First-principles data

Hf2Zr5NbN8 (P2/m), neutral Zr-on-Hf antisite, 32-atom cell, from the pure elements / PBEsol / energy of formation: -0.10 eV